When an O atom (bonded to 2 In and 1 Zn; 3.44 Å from the defect) at an O vacancy (charge +2; the missing O was bonded to 3 In; nearest metals In at 2.3 Å, In at 2.5 Å, In at 2.7 Å, In at 3.2 Å and Ga at 3.5 Å) in a-InGaZnO4 cooled at a rate of 270 × 10¹² K/s is calculated with LAK on r²SCAN geometries (remark: such values missed their lab check; a learned potential made the glass), the oxygen-17 quadrupolar coupling C_Q is 4.44 MHz.